DFT results

1. Sc₂AlGaN₄ (Pm, No. 6), at 5 GPa: GGA-PBEsol directionally averaged hole effective mass (harmonic mean) 0.423 m_e
2. YMnFeGe2 (I-4m2), -0.75% biaxial strain in the (001) plane: r2SCAN meta-GGA net magnetization 1.18 μB per atom
3. InAsS₂ (R3̄m, No. 166): r2SCAN meta-GGA theoretical density 4.498 g cm⁻³, mean nearest-neighbour (NN) spacing 2.504 angstrom, lattice constant a 3.696 angstrom, unit-cell parameter c 23.77 angstrom, average of the 2 shortest interatomic distances from the As site 2.471 angstrom
4. MnCu₂Sb (Fm3̄m, No. 225): DFT-LDA electronic density of states near the Fermi level (within about 0.2 eV) 0.505 states/eV per atom, average electron speed at the Fermi level 4.207 10⁵ m/s, spin polarization P close to the Fermi level -47.11 %, maximum site-projected spin moment 3.477 μ_B
5. Sc4SbS2 (Cmcm): PET-OMAD-S (machine-learned potential) shear modulus (VRH average) 43.00 GPa, Hill-averaged Young's modulus 110.9 GPa, isotropic Poisson ratio (VRH) 0.290, longitudinal wave speed cL in a polycrystal 5.744 km/s, polycrystalline shear wave velocity 3.124 km/s, Debye temperature ΘD from the average sound velocity 384.2 K
6. Sr₂Ca₂Sb₂Se (I4/mmm, No. 139): WC (remark: doubtful) me* 0.25 m_e
7. C4H8Cl2N8Zn (P21/c), at 3 GPa: r2SCAN+D3(BJ) directionally averaged hole effective mass (harmonic mean) 5.981 m_e
8. Mn₃Co₅Pd₂ (P3m1, No. 156): PET-OMat-S (machine-learned potential) shear modulus (VRH average) 89.25 GPa, Hill-averaged Young's modulus 227.1 GPa, C11 309.4 GPa, C12 121.7 GPa, C13 85.92 GPa, C33 292.0 GPa
9. AgSn₂Se₃ (Immm, No. 71), +2% biaxial strain in the (001) plane, other dimensions held: MS0 calculated Eg 0.00 eV
10. C₈H₁₈N₂Te₄ (C2/m, No. 12), +1.5% biaxial strain in the (100) plane, other dimensions held: rVV10 me* 1.22 m_e
11. W2Mo2SSe7 (P3m1), +0.5% biaxial strain in the (0001) plane: rev-vdW-DF2 calculated minimum direct band gap 0.714 eV
12. Y3Mg4Al2 (C2/m), on the lattice of Y3In4Al2: optPBE-vdW electronic density of states near the Fermi level (within about 0.2 eV) 0.723 states/eV per atom